Simulation summary

monoclinic ZrO2 (P21/c, no. 14), Y-Ta pair (Y_Zr–Ta_Zr), charge -1, spin 1/2, about C1 symmetry, nucleus: Zr with 7 O at 2.05 to 2.28 Å, 3.43 Å from the atom with the most spin | HSE06 | net spin within the atom's Voronoi cell: 0.012 electrons | N_s↑ − N_s↓ in the atom's PAW sphere: 0.003 electrons | d-orbital spin population in the atom's PAW sphere: 0.009 electrons
amorphous SiOₓ with x = 1.5 (modelled as Si44O66), one NH3 molecule, at one cell's bottleneck, in a ring of 7 Si and 5 O atoms, centred 1.57 Å from the nearest atom of the undisturbed glass, closest contact H to O 1.80 Å, at the transition state | r2SCAN+rVV10 (remark: the glass is a bond-switching model; for the intact gas, which may also react with the glass; a lower path may be missing) | Bader charge q_mol of the molecule: 0.02 e | longest intramolecular bond length: 1.024 angstrom | maximum displacement d_max of any glass atom: 0.95 angstrom | strain energy of the glass network: 2.17 eV
CHCHCCCHCHCC* + O* → CCHCCCHCHCC* + OH* on Rh(100) | optB88-vdW//rev-vdW-DF2 (remark: not checked against measurements) | ΔE_rxn (species adsorbed separately): 0.14 eV
trimethylsilane molecule on a clean Al(111) surface, not dissociated, surface concentration 0.91E14 cm-2 | r2SCAN+rVV10 | E_def(surface): 0.00 eV | distortion energy of the adsorbate, E_dist,ads: 0.04 eV | adsorbate-slab interaction energy, excluding deformation energies: -0.43 eV | nonlocal dispersion contribution to the adsorption energy: -0.26 eV
solid Ta(iPr-guan)(C5Me5)(NtBu), molecular crystal in the P21/c structure, primitive cell of 4 formula units | rev-vdW-DF2 | density ρ: 1.491 g cm⁻³ | lattice repeat distance along the unique axis: 14.978 angstrom
NbB2 (P6/mmm, no. 191), Pt incorporated on the B sublattice | r2SCAN | Bader charge on Pt: -1.66 e | magnetic moment on the Pt atom: 0 μ_B | defect relaxation volume: 16.1 Å³ | shortest Pt-B interatomic distance: 2.01 angstrom
t-HfO2(100) (space group P42/nmc) between N-terminated TiN(111) electrodes in short circuit, 8 cation planes thick, polar-phase lattice imposed, pseudocubic Miller indices, fourfold axis in the interface plane along the polar phase's long axis, rock-salt TiN strained to the film, atomically sharp single-domain model | r2SCAN+rVV10 (remark: not checked against measurements; an electrode reconstructed) | zero-field out-of-plane polarisation of the structure at the film centre, referenced to the cubic fluorite phase: 4.2 μC cm⁻² | electric displacement field at the center of the film: 4.4 μC cm⁻² | ε_zz at the film center (relative to bulk at the same in-plane lattice): 0.3 %
reaction H2* + Br* → HBr* + H* on Si-terminated ZrSi2(021) (axes c < a < b) | rev-vdW-DF2 (remark: this method missed its lab check) | E_a relative to separately adsorbed reactants: 1.37 eV